Computed values

Crystal	Symmetry	System	Theory	Remark	Result
ScPb2SbO6	P4/mmm, No. 123	P4/mmm ordering, 67% unlike pairs	rSCAN	doubtful: it includes the strain energy of another functional's geometry	ΔE vs. Fm-3m order 42.75 meV atom⁻¹
Ir2RhNiAl4	P4mm, No. 99	(001)-plane biaxial strain: +0.75%	r2SCAN+rVV10	-	calculated bandgap energy 0.00 eV